Computed values

ZnP₂N₄ [R3̄, #148], (022̄1) face, terminated by P over N, P and ZnN₃
functional: r2SCAN meta-GGA
surface energy γ: 2.41 J/m^2

Ba₄GeSiS₈ [Pmc2₁, #26], (110) face, terminated by 2 Ba over S, from the bulk band edges
functional: HSE06 hybrid DFT
valence band maximum below the vacuum level: 5.30 eV

Ca₂RuGa [R3m, #160]
functional: r2SCAN+rVV10
energy per unit area required to peel a layer from the bulk: 41.3 meV/Å^2
E_exfol/atom: 159 meV per atom
density of states D(EF) of the free-standing layer: 0.75 per eV per atom
single-layer work function Φ: 2.69 eV
net magnetic moment of the monolayer: 0.31 μB per formula unit

ZrO₂, interstitial helium (Heᵢ) diffusion, monoclinic, q = 0
functional: r2SCAN meta-GGA
remark: this method missed its lab check
migration barrier in the (1 0 0) plane: 1.62 eV

MgHfN2 [R-3m], (10-17) surface, ending in half a plane of Mg over N, from the bulk band edges
functional: r2SCAN meta-GGA
valence band maximum below the vacuum level: 3.82 eV

Ba₂CaPd₃O₆ [Fmmm, #69], nitrogen atom occupying an oxygen lattice site (NO), site 16m at 0 0.12 0.19, in the growth that favours it most
functional: r2SCAN with HSE06 band edges
midgap formation energy: 2.94 eV

BaCuBi [P63/mmc], (0001) surface, ending in half a plane of Ba over CuBi
functional: r2SCAN+rVV10
work function: 1.54 eV

SrPd₃O₄ [Pm3̄n, #223], (100) face, terminated by half a layer of SrPd₂ over PdO₄
functional: r2SCAN meta-GGA
Sr surface-atom displacement along the outward normal, referenced to the slab center: 0.01 Å
Pd surface-atom displacement along the outward normal, referenced to the slab center: -0.83 Å

Ag₂ZnGeS₄ [Pmn2₁, #31], silver–zinc anti-site defect pair, charge: 0
functional: r2SCAN meta-GGA
total energy change on exchanging the positions of two nearby atoms: 0.44 eV

Ba2YInTe5 [Cmc21], (010) surface, ending in Te over Te, from the bulk band edges
functional: r2SCAN+rVV10
conduction band minimum below the vacuum level: 4.54 eV

GaSiAsSe [P3m1, #156]
functional: HSE06 hybrid DFT
calculated monolayer bandgap Eg: 2.70 eV

ZrF4 [P21/c], S on F's site, site 4e at 0.14 0.66 0.52, in the growth that favours it most
functional: r2SCAN with HSE06 band edges
remark: further charges may be stable
E_f(q = +3, EF = E_VBM): -7.32 eV
E_f(q = +2, EF = E_VBM): -4.26 eV
E_f(q = +1, EF = E_VBM): -1.04 eV
E_f(q = 0, EF = E_VBM): 2.56 eV
E_f(q = -1, EF = E_VBM): 7.69 eV

inverse Heusler Fe₂CoGe, (100) face, terminated by FeGe over FeCo
functional: r2SCAN meta-GGA
work function: 4.11 eV

Zr2ON2 [P1], interstitial N
functional: r2SCAN with HSE06 band edges
remark: further charges may be stable
N_unpaired (q = +3): 0.00
N_unpaired (q = +2): 1
N_unpaired (q = +1): 0.00
N_unpaired (q = 0): 1
N_unpaired (q = -1): 0.00
N_unpaired (q = -3): 0.00

ZrAuIn [F4̄3m, #216], (311) face, terminated by In over Zr and, on the other side, terminated by Au over Zr
functional: r2SCAN meta-GGA
average surface energy of the two slab faces: 1.83 J/m^2
mean tensile surface stress averaged over in-plane directions: 0.8 N/m

Sb₂F₇ [P2₁/m, #11], (101) face, terminated by F over 3 F, from the bulk band edges
functional: r2SCAN+rVV10
valence band maximum below the vacuum level: 8.49 eV

TiCrAs2 [P-3m1], (01-11) surface, ending in Cr over 2 As
functional: r2SCAN meta-GGA
surface energy γ: 1.24 J/m^2

Cu₂InAlSeS₃ [P1, #1], (100) face, terminated by S over In, from the bulk band edges
functional: r2SCAN meta-GGA
valence band maximum below the vacuum level: 5.44 eV

MgCdTe₂ [Pmc2₁, #26], cadmium monovacancy (VCd)
functional: r2SCAN+rVV10 with HSE06 band edges
remark: further charges may be stable
emission linewidth at 300 K for electron capture by the -1 charge state: 0.31 eV

Ba₂Ag₂NiO₂Se₂ [I4/mmm, #139], (105) face, terminated by half a layer of O over Ag, from the bulk band edges
functional: HSE06 hybrid DFT
conduction band minimum below the vacuum level: 2.87 eV

α-Sr₃(PO₄)₂ [R3̄m, #166], lithium atom occupying a strontium lattice site (LiSr), site 6c at 0 0 0.21
functional: HSE06 hybrid DFT
remark: further charges may be stable
charge-state transition level (0/−) referenced to the VBM: 0.62 eV
charge-state transition level (0/−) under the CBM: 6.82 eV

RbNa2TmF6 [R3], Ba on Rb's site
functional: r2SCAN with HSE06 band edges
remark: further charges may be stable; 4f levels left out
charge-state transition level (+/0) referenced to the VBM: 7.29 eV
charge-state transition level (+/0) under the CBM: 1.24 eV

α-quartz SiO2 [P3221], Zr on Si's site next to a vacancy of O
functional: PBE0
E_bind for Zr_Si⁰ + V_O⁰ -> (Zr_Si-V_O)⁰ (> 0 is attractive): 0.06 eV
E_bind for Zr_Si⁻ + V_O⁰ -> (Zr_Si-V_O)⁻ (> 0 is attractive): 0.80 eV

HfO2 [Pca21], La on Hf's site next to a vacancy of O
functional: HSE06 hybrid DFT
charge-state transition level (2+/+) referenced to the VBM: 0.40 eV
charge-state transition level (2+/+) under the CBM: 5.68 eV
charge-state transition level (+/0) referenced to the VBM: 3.95 eV
charge-state transition level (+/0) under the CBM: 2.14 eV
charge-state transition level (0/−) referenced to the VBM: 4.61 eV
charge-state transition level (0/−) under the CBM: 1.48 eV

Pb2NbO2(SeO3)2Cl [P21], (001) surface, ending in Cl over Pb and O, from the bulk band edges
functional: HSE06 hybrid DFT
valence band maximum below the vacuum level: 7.62 eV

BaGe₇P₁₂ [R3̄, #148], (022̄1) face, terminated by P over P, from the bulk band edges
functional: HSE06 hybrid DFT
conduction band minimum below the vacuum level: 3.65 eV

TiAsSe [Immm, #71], (010) face, terminated by half a layer of As over TiSe
functional: r2SCAN meta-GGA
As surface-atom displacement along the outward normal, referenced to the slab center: -0.01 Å

Ir2S3 [Pbcn], interstitial Cu, in the growth that favours it most
functional: r2SCAN with HSE06 band edges
E_f(q = +1, EF = E_VBM): 1.77 eV
E_f(q = 0, EF = E_VBM): 3.49 eV

AgCuHgGeS4 [I-4], Tm on Hg's site, in the growth that favours it most
functional: r2SCAN with HSE06 band edges
midgap formation energy: 0.80 eV

AgO [P2₁/c, #14], (111) face, terminated by O over 2 Ag
functional: r2SCAN meta-GGA
calculated surface gap: 0.00 eV

TiSn₉O₂₀ [C2/m, #12], (101̄) face, terminated by 5 O over TiSn₉O₁₀, from the bulk band edges
functional: r2SCAN meta-GGA
conduction band minimum below the vacuum level: 5.77 eV

Ba₂SrO₃ [Immm, #71], barium monovacancy (VBa)
functional: r2SCAN with HSE06 band edges
N_unpaired (q = 0): 0.00
N_unpaired (q = -1): 1
N_unpaired (q = -2): 0.00